At the HSE06@PBE level, LaTaO4 (P2/c) shows a calculated Eg^dir of 6.139 eV.
According to HSE06@PBE, WMoS3Se (Cm) has a calculated Eg^dir of 1.848 eV.
At the PBEsol level, Li4AsH (I41/a) (-1.5% [001] uniaxial strain) shows a calculated Eg^dir of 1.377 eV.
At the PBE0@PBE level, LiAg7O4 (C2/m) ((100)-plane biaxial strain: -1.5%) shows a calculated Eg^dir of 2.185 eV.
According to HSE06@PBE, Hf3Si3N8 (R3) (+2.25% uniaxial strain along [0001], other dimensions held) has a calculated Eg^dir of 3.981 eV.
According to rev-vdW-DF2, SnO (Cmc21) has a calculated Eg^dir of 1.668 eV. Measurements on SnO (P4/nmm) find a smallest direct gap of 2.5 eV.
At the vdW-DF-C09 level, normal spinel Mg2SnO4 (Fd-3m) shows a calculated Eg^dir of 1.818 eV.
At the PBEsol level, NaLiSb2Se4 (Pmm2) shows a calculated Eg^dir of 0.213 eV.
According to HSE06@PBE, BaSeO4 (F-43m) (at 7.5 gigapascals) has a calculated Eg^dir of 5.425 eV.
According to PBE+D3, InGa3Se2S2 (P3m1) has a calculated Eg^dir of 0.944 eV.
According to GW (G0W0 from PBE), Ga3AlAs4 (P3m1) (+1.2% [0001] uniaxial strain) has a calculated Eg^dir of 1.351 eV. As measured, Ga0.75Al0.25As (alloy, F-43m) has a band gap of 1.81 eV (film, 300 K, direct, reflectivity).
According to GLLB-SC, Mg3Cd2Zn3S8 (Cmm2) (in the Mg3Cd2Zn3Se8 lattice) has a calculated Eg^dir of 3.301 eV.
At the LDA level, Mg7ZnO8 (P2/m) (+1.2% shear strain between [100] and [010]) shows a calculated Eg^dir of 3.907 eV.
At the HSEsol level, NaLaTi2O6 (Amm2) shows a calculated Eg^dir of 3.642 eV.
At the HSE06@PBE level, GeHfO4 (Cmmm) shows a calculated Eg^dir of 3.168 eV.
At the r²SCAN+D4 level, InAlO3 (R-3c) shows a calculated Eg^dir of 2.780 eV.